[r²SCAN] Mg3GaN [Pm-3m]: intrinsic resistivity at 300 K = 13.3 micro-ohm cm